{"formula": "Li5VO4F", "sg": "Cm", "xc": "r²SCAN", "largest atomic moment [μB]": 0.73, "magnetisation [T]": 0.00, "lead of parallel spins over the best other order [meV per magnetic atom]": -22}
{"formula": "TiGe2O6", "sg": "Pnnm", "xc": "evGW0 from r2SCAN", "least direct gap by evGW0 [eV]": 3.93}
{"formula": "Cl6ReV", "sg": "Pmn21", "xc": "r2SCAN+U", "largest atomic moment [μB]": 2.24, "magnetisation [T]": 0.00, "lead of parallel spins over the best other order [meV per magnetic atom]": -144}
{"formula": "MnO6ScSr2", "sg": "Fm-3m", "xc": "r²SCAN", "formation energy [eV per atom]": -2.9}
{"formula": "CoPd2Te2", "sg": "Ibam", "xc": "r²SCAN", "density [g/cm³]": 9.53, "energy above competing phases [meV/atom]": 72, "cohesive energy [eV/atom]": 3.72, "states at Fermi level [per eV per atom]": 0.39}
{"formula": "Cs3CuO3", "sg": "P-62m", "xc": "r²SCAN", "volume [Å³ per atom]": 25}
{"formula": "brucite (magnesium hydroxide)", "xc": "rVV10", "density [g/cm³]": 2.37, "experiment": "density = 2.34 g/cm³ (brucite)"}
{"formula": "Cu3O4", "sg": "I41/amd", "xc": "r²SCAN", "calculated band gap [eV]": 0.0}
{"formula": "Ge4NiTm3", "sg": "Cc", "xc": "PBE", "remark": "4f moments left out", "magnetic moment [μB per atom]": 0.0}
{"formula": "sodium silicide", "sg": "P-43n", "xc": "r²SCAN", "density [g/cm³]": 1.80, "cohesive energy [eV/atom]": 2.94}
{"formula": "HRbTe2V2", "sg": "P4/mmm", "xc": "r²SCAN", "formation energy [eV per atom]": -0.8}
{"formula": "Li6Hg2S5", "sg": "Fmm2", "xc": "r²SCAN", "magnetic moment [μB per atom]": 0.0}
{"formula": "AlInRh2", "sg": "P4/mmm", "xc": "r²SCAN", "formation energy [eV per atom]": -0.8}
{"formula": "CrMnO6Sr2", "sg": "Fm-3m", "xc": "r2SCAN+U", "volume [Å³ per atom]": 11}
{"formula": "CuGeLi", "sg": "Pnma", "case": "spin polarization neglected", "xc": "r²SCAN", "density [g/cm³]": 5.30, "cohesive energy [eV/atom]": 3.31, "states at Fermi level [per eV per atom]": 0.229}
{"formula": "BaBiCs", "sg": "P-62m", "xc": "r2SCAN+rVV10", "density [g/cm³]": 5.47, "cohesive energy [eV/atom]": 2.70}
{"formula": "V2OF5", "sg": "P4cc", "xc": "r2SCAN+rVV10", "calculated least direct gap [eV]": 0.91}
{"formula": "Au3Cl6Fe", "sg": "R-3", "xc": "r2SCAN+rVV10", "largest atomic moment [μB]": 3.92, "magnetisation [T]": 0.00, "lead of parallel spins over the best other order [meV per magnetic atom]": -11}
{"formula": "CaEuLi4Pb2", "sg": "P4/mmm", "xc": "r²SCAN", "volume [Å³ per atom]": 22}
{"formula": "Hg3PbTe4", "sg": "I-42m", "xc": "r2SCAN+rVV10", "volume [Å³ per atom]": 38}
{"formula": "rubidium dibromoiodide", "sg": "Pnma", "xc": "HSE06", "calculated least direct gap [eV]": 3.05}
{"formula": "F6Fe2Rb", "sg": "Fd-3m", "xc": "r2SCAN+rVV10", "magnetic moment [μB per atom]": 0.0}
{"formula": "Rb2CuMoF6", "sg": "Fm-3m", "xc": "PBE", "formation energy [eV per atom]": -2.2}
{"formula": "F2OPd2", "sg": "C2/c", "xc": "r²SCAN", "calculated band gap [eV]": 0.2}
{"formula": "ferric hydroxide", "sg": "R3c", "xc": "r2SCAN+U", "volume [Å³ per atom]": 8}
{"formula": "Mg5Pt6ScSn3", "sg": "P3m1", "xc": "PBE", "volume [Å³ per atom]": 20}
{"formula": "CeKO2", "sg": "R-3m", "xc": "r²SCAN", "calculated least direct gap [eV]": 0.61}
{"formula": "AgBrHgS", "sg": "Pmma", "xc": "r2SCAN+rVV10", "density [g/cm³]": 6.70, "cohesive energy [eV/atom]": 2.47, "experiment": "AgBrHgS (orthorhombic): density = 6.59 g/cm³ (X-ray density)"}
{"formula": "Mn2Tc", "sg": "Cmcm", "xc": "r²SCAN", "formation energy [eV per atom]": 0.0}
{"formula": "CaO8V2Y2", "sg": "P-421m", "xc": "r2SCAN+U", "density [g/cm³]": 4.43}
{"formula": "BaCoMnOS2", "sg": "Pmm2", "xc": "r²SCAN", "volume [Å³ per atom]": 21}
{"formula": "Cl2Ni3O10Se4", "sg": "C2/m", "xc": "r²SCAN", "calculated band gap [eV]": 2.7}